Computed values

dimer-reconstructed Si(100)-(2×1) surface with each dimer atom capped by one Cl, etch step (*Si)2(*SiCl)Si• + BCl3(g) → (*Si)2(*SiCl)SiCl + BCl2(g) (the dangling bond taking Cl from BCl3), simulation cell with a 1.18 nm² cross-section parallel to the surface by r2SCAN+rVV10 => zero-point correction to the activation barrier from the adsorbed state -0.03 eV, ZPE correction to the transition-state energy (vs. separated reactants) -0.03 eV, ZPE correction to the adsorption energy before reaction 0.01 eV, ΔE_ZPE for the reaction, from isolated reactants to isolated products -0.04 eV
amorphous SiO2 with 2.1 OSiMe3 and 2.1 OH per nm², etch step (*O)3Si(OSi(CH3)3) + HF(g) → (*O)3SiF + Si(CH3)3(OH)(g) (HF replacing OSi(CH3)3), at the Si that starts bonded to O at 1.59, O at 1.61, O at 1.65 and O at 1.65 Å, whose 1.59 Å bond breaks, 1.45 nm² cell by r2SCAN+rVV10 (remark: one patch of a glass that a learned potential made; one site of one small amorphous model) => ZPE correction to the activation energy from the adsorbed state -0.07 eV, zero-point energy correction to the TS energy with respect to the isolated reactants 0.02 eV, zero-point energy correction to the adsorption energy prior to reaction 0.09 eV, ZPE(separated products) − ZPE(separated reactants) 0.02 eV
2×1-reconstructed clean Si(001), reaction SnH4(g) → SnH3* + H* (dissociative adsorption) at neighbouring atoms of two dimers in one row (bare Ge and bare Ge), cell cross-section 2.36 nm² parallel to the surface by r2SCAN+rVV10 => zero-point energy correction to the activation energy from the adsorbed state -0.02 eV, ZPE correction to the transition state energy, referenced to the separated reactants 0.01 eV, ZPE correction to the adsorption energy of the unreacted adsorbed state 0.03 eV
H-terminated Ge(110) except at the reaction site, reaction Si2H6(g) → Si2H5* + H* (dissociative adsorption) at two bonded surface atoms (bare Ge and bare Ge), cell cross-section 1.36 nm² parallel to the surface by r2SCAN+rVV10 => zero-point energy correction to the activation energy from the adsorbed state -0.03 eV, ZPE correction to the transition state energy, referenced to the separated reactants -0.01 eV, ZPE correction to the adsorption energy of the unreacted adsorbed state 0.02 eV, difference in zero-point energy between the product and the separated reactants (product minus reactants) 0.05 eV